- Al2EuGe2 [P-3m1], (11-20)-oriented surface, 4.2-Å-thick slab: PBEsol WF 3.81 eV
- AlRu4Ta3 [R-3m], (11-20)-oriented surface, 6.6-Å-thick slab: r2SCAN WF 4.69 eV
- InAu2Zr3 [P4/mmm], (101)-oriented surface, 12.0-Å-thick slab: PBEsol WF 4.01 eV
- WAg [Cmme], (100) surface, 9.4 Å film: LDA WF 4.47 eV
- BaPt2GeBi [P21/m], (100)-oriented surface, 4.8-Å-thick slab: HSE06 WF 3.01 eV
- Y3Ca, thin film exposing the (0001) face, ~11 Å thick ({0001} of the parent hexagonal lattice): HSE06 (remark: doubtful: this k-mesh is coarse for a metal) WF 3.13 eV
- MoZrGe [Pnma], (100)-oriented surface, 7.0-Å-thick slab: r2SCAN WF 2.87 eV
- Sc3Rh2In3 [P-62m], (10-10) surface, 6.4 Å film: HSE06 WF 3.64 eV